Computed values

Calculations on the (11-20) surface of CdZnS2 (cadmium zinc sulfide) (P3m1, #156) (slab thickness = 5.9 Å) with PBE+D4 yield a conduction band minimum below the vacuum level of 3.75 eV.

With optB86b-vdW, we obtain for the (100) surface of Co2HfSi2 (I4/mmm) (9.3 Å film) a DOS within ~0.2 eV of EF of 0.904 states/eV per atom.

With PBEsol, we obtain for the point defect W_Ta in intermetallic TaMoCo6 (P4/mmm, #123) (on 1 of 4 sublattice sites) a DOS within ~0.4 eV of EF of 0.908 states/eV per atom.

Calculations on Hf2Zr3N5 (hafnium zirconium nitride) (Immm, #71) with r2SCAN (remark: doubtful: it includes the strain energy of another functional's geometry) yield a formation energy per atom of -1.99 eV atom⁻¹.

With r2SCAN, we obtain for the (010) surface of FeNiB2 (iron nickel boride) (Pmn2_1, #31) (slab thickness = 15.3 Å) an electron work function of 4.41 eV.

Calculations on a 2D form of SnGeSe2 (Pmc2_1, #26) (2-layer) with HSEsol yield a calculated E_gap of 1.28 eV.

Measurements on HfO2 (phase not stated) find an electron affinity of 2.5 eV. With revPBE, we obtain for the (100) t-hafnium oxide surface (slab thickness = 3.6 Å) a conduction band minimum below the vacuum level of 2.07 eV.

Calculations on Al5P4As (I-4, #82) with HSE06 yield a calculated E_gap of 2.30 eV.

With PBE, we obtain for the point defect V_As[0] (site 7 of 7) in In2Ga5As7 (indium gallium arsenide) (P1, #1) (28-atom simulation cell) (remark: doubtful: the moment doesn't fit the electron count, so bands are partly filled on this k-mesh) a total magnetic moment per cell of 0.502 μ_B and a maximum local spin moment of 0.040 μ_B.

With MACE-MPA-0+D3(BJ) (machine-learned potential), we obtain for schiavinatoite (BNbO4) a formation energy per atom of -2.69 eV atom⁻¹.

With optB86b-vdW, we obtain for a (100) thin film of intermetallic LaCuAl3 (thickness ~8 Å, Ni replacing the outermost Cu atoms) a DOS within ~0.2 eV of EF of 0.693 states/eV per atom.

Calculations on GeHfSiO6 (P2) with SevenNet-l3i5 (machine-learned potential) (remark: doubtful: the cell and its end members may not have kept one structure) yield a mixing enthalpy with respect to C222 GeSi2O6 and C222 GeHf2O6 of -1.706 meV/atom.

With r2SCAN, we obtain for the point defect Ge_Be in Be4NiSi (beryllium nickel silicide) (F-43m, #216) (on 1 of 16 sublattice sites) a DOS within ~0.4 eV of EF of 0.251 states/eV per atom.

With vdW-DF-cx, we obtain for H substituting for O (next to 1 Ru and 1 Ti) in Ba2TiRuO6 (P4/mmm) (8.33% H) a DOS within ~0.4 eV of EF of 0.334 states/eV per atom, a spin polarization around the Fermi energy of -1.41 %, a total magnetic moment per cell of 0.827 μ_B and a maximum local spin moment of 0.291 μ_B.

In experiments on Co2Al5 (P63/mmc), the density is 4.329 g/cm³ (X-ray). With PBE, we obtain for Co2Al5 (C2/m) an a of 8.469 Å, a length of lattice vector b of 3.627 Å, a lattice parameter c of 6.151 Å, a ρ_calc of 4.478 g/cc, an average nearest-neighbor distance of 2.560 Å and a ∠(a, c) of the conventional cell of 97.19 deg.

With vdW-DF2, we obtain for a 2D form of In3Se2S (Cm, #8) (1L nanosheet) a conduction band minimum below the vacuum level of 4.52 eV.

With r2SCAN, we obtain for the (010) surface of GaAlP2 (gallium aluminum phosphide) (Pmc2_1, #26) (slab thickness = 6.7 Å) a conduction band minimum below the vacuum level of 3.61 eV.

With PBEsol, we obtain for the (001) BiCdS2Cl surface (Pnma, #62) (slab thickness = 12.5 Å) an average nearest-neighbor distance of 2.559 Å, a height difference between the highest and lowest nuclei in the film of 10.97 Å and a smallest interatomic separation of 2.457 Å.

With r2SCANh, we obtain for the point defect V_Ti[0] in lithium metatitanate (Immm, #71) (30-atom simulation cell) a calculated widest DOS gap near the Fermi level EF of 3.048 eV, a calculated highest occupied to lowest unoccupied eigenvalue gap of 0.000 eV, a total magnetic moment per cell of 4 μ_B and a maximum local spin moment of 0.501 μ_B.

Calculations on the (110) intermetallic Cr3MnGaAl surface (P4mm, #99) (slab thickness = 4.1 Å) with PBEsol (remark: doubtful) yield a DOS within ~0.2 eV of EF of 0.672 states/eV per atom.

Experimentally, SnO2 (P42/mnm) has an electron affinity of 4.3 eV. Calculations on the (0001) tin dioxide surface (P3_221, #154) (slab thickness = 8.5 Å) with PBE yield a conduction band minimum below the vacuum level of 5.70 eV.

With LAK, we obtain for K3CsP2O6F2 (Pmn2_1, #31) a direction-averaged hole mass mh (harmonic mean) of 3.976 m0.

With PBEsol, we obtain for the point defect V_O[0] (next to 2 Pt and 1 Rh) in RhPtO4 (rhodium platinum oxide) (Cmmm, #65) (24-atom simulation cell) a DOS within ~0.4 eV of EF of 0.634 states/eV per atom.

Calculations on the point defect Se_S[0] (site 4 of 5) in Mo3WS5Se3 (Cm, #8) (24-atom simulation cell) with HSE06@PBE yield a calculated widest DOS gap near the Fermi level EF of 1.214 eV and a calculated highest occupied to lowest unoccupied eigenvalue gap of 1.214 eV.